Simulation summary

ωB97M-V/SMD//B3LYP-D4 predicts that the second intermediate in the aqueous cleavage of the Si-O bond of Si(OH)2-O in the ring Si(OH)2O(Si(OH)2O)3 (a cluster model of SiO2) by HF2⁻ (3 further explicit waters, etchant at 1 mol/L, associative path; at this point: adduct) has a Wiberg bond order (WBO) of the silicon–oxygen bond to the leaving group of 0.49, an IAO charge on the central Si atom of 1.91 e, a q_IAO(leaving O) of -0.99 e and a Wiberg bond order of the new Si–F bond of 0.45.
ωB97M-V/SMD//B3LYP-D4 gives the first transition state in the aqueous cleavage of the Si-O bond of Si(CH3)2-O in the ring Si(CH3)2O(SiH2O)2 (a cluster model of a low-k organosilicate) by OH⁻ (3 further explicit waters, etchant at 1 mol/L, associative path; at this point: Si-O forms) a Wiberg bond order (WBO) of the silicon–oxygen bond to the leaving group of 0.63, an IAO charge on the central Si atom of 1.68 e, a q_IAO(leaving O) of -1.02 e and a Wiberg index for the partially formed Si-O bond of 0.14.
ωB97M-V/SMD//B3LYP-D4 gives the third transition state in the aqueous cleavage of the Si-O bond of Si(OH)F2-OSi(OH)3 (a cluster model of SiO2) by F⁻ (3 further explicit waters, etchant at 1 mol/L, associative path; at this point: Si-O breaks and 3 H transfers) a Wiberg bond order (WBO) of the silicon–oxygen bond to the leaving group of 0.46, an IAO charge on the central Si atom of 1.92 e and a q_IAO(leaving O) of -1.00 e.
ωB97M-V/SMD//B3LYP-D4 gives the first transition state in the aqueous cleavage of the Si-O bond of Si(OH)3-OB(OH)2 (a cluster model of borosilicate glass) by water (helped by H3PO4) (3 further explicit waters, etchant at 1 mol/L, associative path; at this point: Si-O forms) a Wiberg bond order (WBO) of the silicon–oxygen bond to the leaving group of 0.62, an IAO charge on the central Si atom of 1.91 e, a q_IAO(leaving O) of -0.87 e and a Wiberg index for the partially formed Si-O bond of 0.22.
ωB97M-V/SMD//B3LYP-D4 gives the second intermediate in the aqueous cleavage of the Si-O bond of SiF3-OSiH3 (a cluster model of SiO2) by H3PO4 (3 further explicit waters, etchant at 1 mol/L, associative path; at this point: adduct) a Wiberg bond order (WBO) of the silicon–oxygen bond to the leaving group of 0.55, an IAO charge on the central Si atom of 1.95 e and a q_IAO(leaving O) of -1.00 e.
ωB97M-V/SMD//B3LYP-D4 gives the first transition state in the aqueous cleavage of the Si-O bond of Si(CH2NH2)(OH)2-OSiH3 (a cluster model of a low-k film or a silane's monolayer) by acid hydrolysis with H3O⁺ (3 further explicit waters, etchant at 1 mol/L, associative path; at this point: Si-O forms and 2 H transfers) a Wiberg bond order (WBO) of the silicon–oxygen bond to the leaving group of 0.55, an IAO charge on the central Si atom of 1.77 e, a q_IAO(leaving O) of -1.04 e and a Wiberg index for the partially formed Si-O bond of 0.51.
ωB97M-V/SMD//B3LYP-D4 gives the intermediate in the aqueous cleavage of the Si-O bond of Si(CH3)(OH)2-OSiH3 (a cluster model of a low-k organosilicate) by H3PO4 with H3O⁺ (3 further explicit waters, etchant at 1 mol/L, its parts already together, associative path; at this point: adduct) a Wiberg bond order (WBO) of the silicon–oxygen bond to the leaving group of 0.61, an IAO charge on the central Si atom of 1.78 e and a q_IAO(leaving O) of -1.04 e.
ωB97M-V/SMD//B3LYP-D4 predicts that the first transition state for hydrolysis of the Si-O bond of the SiO2 cluster model Si(OH)3-OSiH3 in aqueous solution (3 further explicit waters, in pure water, associative path; at this point: Si-O forms) has a Wiberg bond order (WBO) of the silicon–oxygen bond to the leaving group of 0.65, an IAO charge on the central Si atom of 1.90 e, a q_IAO(leaving O) of -1.03 e and a Wiberg index for the partially formed Si-O bond of 0.23.
ωB97M-V/SMD//B3LYP-D4 gives the third TS of the aqueous Si(OSiH3)3-OH + HF reaction (Si-O bond-breaking pathway, cluster model of SiO2) (3 further explicit waters, etchant at 1 mol/L, associative path; at this point: Si-O breaks) a Wiberg bond order (WBO) of the silicon–oxygen bond to the leaving group of 0.25, an IAO charge on the central Si atom of 1.94 e and a q_IAO(leaving O) of -0.72 e.